{"compound": "carbon", "space_group": "Fd3̄m", "system": "Feᵢ, at the energy minimum of the migration path", "method": "HSE06 hybrid DFT", "remark": "a rival form or path lies close; the same calculation in r2SCAN missed its lab check", "P_min (q = 0), lowest principal value of the elastic dipole tensor Pij (P > 0 for expansion) [eV]": 19.7, "median of the three elastic dipole tensor eigenvalues for the defect with charge 0 (positive when the crystal tends to expand) [eV]": 39.3, "largest eigenvalue of the defect force-dipole tensor at charge 0 (positive when the defect expands the lattice) [eV]": 73.7}
{"compound": "θ-aluminum oxide", "system": "F(O)–Va(O), at the energy minimum of the migration path", "method": "DFT (PBEsol)", "remark": "not checked against measurements", "algebraically smallest eigenvalue of Pij, the elastic dipole tensor, in the +1 charge state with EF at the valence-band edge (positive if the crystal expands) [eV]": -3.9, "P2 (principal elastic dipole components ordered P1 ≤ P2 ≤ P3, positive = expansive), q = +1, EF = E_VBM [eV]": -1.2, "largest elastic dipole eigenvalue at charge +1, Fermi energy at the valence-band maximum (positive if the lattice expands) [eV]": 2.0}
{"compound": "cubic Y2O3", "space_group": "Ia-3", "system": "N on O's site next to a vacancy of O, in its lowest form at each charge", "method": "r2SCAN meta-GGA", "remark": "not checked against measurements", "algebraically smallest eigenvalue of Pij, the elastic dipole tensor, in the -1 charge state with EF at the valence-band edge (positive if the crystal expands) [eV]": 3.4, "P2 (principal elastic dipole components ordered P1 ≤ P2 ≤ P3, positive = expansive), q = -1, EF = E_VBM [eV]": 4.6, "largest elastic dipole eigenvalue at charge -1, Fermi energy at the valence-band maximum (positive if the lattice expands) [eV]": 6.7}
{"compound": "MgO", "space_group": "Fm-3m", "system": "Cr on Mg's site, in its lowest form at each charge", "method": "r2SCAN meta-GGA", "remark": "the supercell may bias an open shell's anisotropy; not checked against measurements", "P_min (q = 0), lowest principal value of the elastic dipole tensor Pij (P > 0 for expansion) [eV]": 0.6, "median of the three elastic dipole tensor eigenvalues for the defect with charge 0 (positive when the crystal tends to expand) [eV]": 0.6, "largest eigenvalue of the defect force-dipole tensor at charge 0 (positive when the defect expands the lattice) [eV]": 7.9}